At the optB88-vdW on rev-vdW-DF2 geometries level, an ordered monolayer of the thiol C8H18S (R-SH → RS* + ½ H2, R = octyl) on bare Cu(111) (5.21 molecules per nm², 2 per cell) (remark: not checked against measurements; without the metal adatoms that real thiolates bind) shows a reaction energy per molecule relative to the uncoated surface and gas-phase molecules (negative = favorable) of -1.94 eV.